r²SCAN gives barium lanthanum silver sulfide (BaLaAgS3) [No. 63] an electron effective mass of 0.82 m_e.